Formula	Space group	Theory	Result
rhombohedral Sr2CuO2Br	R-3m, #166	r2SCAN meta-GGA	self-trapping energy for holes 0.50 eV; depth of the hole polaron level 1.09 eV
Rb4CuCl5	C2/m	r2SCAN+rVV10	self-trapping energy for holes 1.99 eV; depth of the hole polaron level 2.93 eV
Rb2BeSiO4	F-43m	r2SCAN meta-GGA	self-trapping energy for holes 0.54 eV; depth of the hole polaron level 1.44 eV
monoclinic BaSr6O2(O2)5	C2/m, #12	r2SCAN meta-GGA	self-trapping energy for holes 0.97 eV; depth of the hole polaron level 2.45 eV
α-bismuth triborate	C2, #5	r2SCAN meta-GGA	self-trapping energy for holes 0.51 eV; depth of the hole polaron level 2.04 eV
K2ZrBr2Cl4	P4/mnc	r2SCAN+rVV10	self-trapping energy for holes 0.81 eV; depth of the hole polaron level 2.47 eV; energy barrier for small-polaron hopping of holes 0.35 eV
rhombohedral Y2O2BrCl	R3m, #160	r2SCAN+rVV10	self-trapping energy for holes 0.39 eV; depth of the hole polaron level 1.44 eV
tetragonal LiBiZrF8	I-4, #82	r2SCAN meta-GGA	self-trapping energy for holes 1.42 eV; depth of the hole polaron level 3.09 eV
rhombohedral Ba2CuO2Br	R-3m, #166	r2SCAN meta-GGA	self-trapping energy for holes 0.47 eV; depth of the hole polaron level 1.07 eV
β-yttrium disilicate	C2/m, #12	r2SCAN meta-GGA	self-trapping energy for holes 0.96 eV; depth of the hole polaron level 2.55 eV
cubic lithium tungstate	Fd-3m, #227	r2SCAN meta-GGA	self-trapping energy for holes 0.62 eV; depth of the hole polaron level 2.03 eV
trigonal cesium aluminum molybdate	P-3m1, #164	r2SCAN meta-GGA	self-trapping energy for holes 0.50 eV; depth of the hole polaron level 1.51 eV
monoclinic CsLiF2	C2/c, #15	r2SCAN meta-GGA	self-trapping energy for holes 1.59 eV; depth of the hole polaron level 4.31 eV
CsScO2	P63/mmc	r2SCAN+rVV10	self-trapping energy for holes 0.23 eV; depth of the hole polaron level 1.23 eV
tetragonal Cs3BrCl2	P4/mmm, #123	r2SCAN+rVV10	self-trapping energy for holes 0.84 eV; depth of the hole polaron level 2.33 eV
HfTe3O8	Ia-3	r2SCAN meta-GGA	self-trapping energy for holes 0.79 eV; depth of the hole polaron level 2.11 eV